gaseous S2, name: disulfur / binary-encounter-Bethe (BEB) theory on Hartree-Fock orbitals with an ωB97M-V threshold (remark: not checked against measurements) / electron-impact TICS at 70 eV 7.03 Å² / electron-impact TICS at 100 eV 6.56 Å² / electron-impact TICS at 200 eV 4.88 Å² / electron-impact TICS at 500 eV 2.72 Å² / electron-impact TICS at 1000 eV 1.61 Å²